Computed values

## Sr(OH)2·H2O (Pmc21)
r²SCAN+rVV10 results
O 2p PDOS per atom integrated over occupied states: 5.1
oxygen 2p band centre (filled states only, valence band top at zero): -2.06 eV
H 1s PDOS per atom integrated over occupied states: 0.3
hydrogen 1s band centre (filled states only, valence band top at zero): -5.35 eV

## TiMo3N4 (Pm-3m)
r²SCAN results
Ti 3d PDOS per atom integrated over occupied states: 2.5
centroid of the occupied Ti 3d PDOS (E_F = 0): -3.94 eV
Mo 4d PDOS per atom integrated over occupied states: 4.5
centroid of the occupied Mo 4d PDOS (E_F = 0): -4.07 eV
N 2p PDOS per atom integrated over occupied states: 4.1
centroid of the occupied N 2p PDOS (E_F = 0): -6.21 eV